DFT results

linear response in r²SCAN run on Ba2CuNi2 in R-3m, spin-orbit: if heavy finished: electron-phonon coupling strength from r²SCAN with any correction for spin-orbit interaction = 0.22